Calculated properties

With DD-PBE0 on HSE06 geometries, we obtain for the Al_{Ga}–Ca_{Ga} pair in hexagonal GaN (charge 0, spin 1/2, about C1 symmetry, nucleus: Ga with 4 N at 1.93 to 1.96 Å, 1.96 Å from the atom with the most spin) an e²qQ/h for ⁶⁹Ga of 20.5 MHz and an atomic spin population (Voronoi partitioning) of -0.007 electrons.

With DD-PBE0 on HSE06 geometries, we obtain for the Os_{Ga} defect in β-Ga₂O₃ (space group C2/m, monoclinic) (charge +1, spin 1, on the Ga site with 6 O at a mean 2.00 Å, about Cs symmetry, nucleus: Ga with 6 O at 1.91 to 2.16 Å, 3.14 Å from the atom with the most spin, mean of 2 alike) an e²qQ/h for ⁶⁹Ga of 12.6 MHz and an atomic spin population (Voronoi partitioning) of 0.007 electrons.